Simulation summary

When C8H7BrO2 [P-1] is calculated with PET-OMat-S+D3(BJ) (machine-learned potential), the min. optical phonon freq. at Γ (imag. as negative) is 41.41 cm^-1.
When orthorhombic ordered Sb2Se0.5Te2.5 [Imm2] is calculated with r2SCAN, the lattice parameter a is 4.331 angstrom, the cell length b is 6.280 angstrom, the c is 22.80 angstrom, the theoretical density is 6.450 g/cm³, the mean distance to the closest neighbouring atom is 3.014 angstrom and the min. Se–1NN distance is 2.905 angstrom.
When tetragonal CaZnSe2 [I-42d] is calculated with r2SCAN, the calculated direct band gap is 2.348 eV.
We ran PET-OMat-S (machine-learned potential) on Mn3Al5 [Cmmm] (+1.5% biaxial strain in the (001) plane, other dimensions held) and found that its E_strained − E_unstrained is 4.749 meV per atom and its avg. in-plane stress (+ = tension) is 3.516 GPa.